Computed values

When interstitial Ru in wurtzite GaN in P63mc (charge +1, spin 1/2, about Cs symmetry, nucleus: Ga with 4 N at 1.93 to 1.95 Å, 3.93 Å from the atom with the most spin) is calculated with r²SCAN on HSE06 geometries (remark: this charge is never the stable one), the CQ(⁶⁹Ga) is -5.56 MHz and the net spin within the atom's Voronoi cell is 0.011 electrons.